Simulation summary

| Crystal | Symmetry | Case | Theory | Result |
|---|---|---|---|---|
| beta-LaSc3(BO3)4 | R32 | (01-12) surface, ending in half a plane of O over ScB, half a plane of O and O | r2SCAN | outward relaxation of surface O atoms relative to the slab center -0.32 angstrom |
| CaAgSb | #186 | (10-10) facet, terminated by a half layer of Ca over AgSb | r2SCAN+rVV10 | outward relaxation of surface Ca atoms relative to the slab center -0.45 angstrom |